According to r2SCAN, ordered LiAlSe₁.₅S₀.₅ in C2 has a magnetic moment of 0.0 μB per atom.

According to r2SCAN, Co₂₃Rh₂₄InAs₂₄ in Pm (remark: the magnetic order is undecided) has a magnetic moment of 0.2 μB per atom.

According to r2SCAN, AgHg2GaSe4 in I-42m has a magnetic moment of 0.0 μB per atom.

According to r2SCAN+rVV10, Mg₈Al in I4/mmm has a magnetic moment of 0.0 μB per atom.